Simulation summary

According to optB88-vdW//r²SCAN+rVV10, bis(ethylcyclopentadienyl)ruthenium adsorbed on a full inhibitor layer of acetylacetone (enol) (bound by Hacac → C5H7O2* + ½ H2; 3.4 per nm²), less one molecule per cell, on bare TiN(100) slab (cell footprint 1.78 nm²) (remark: not checked against measurements; its electronic state is in doubt) has an energy of molecular adsorption, with negative values meaning bound of -0.79 eV.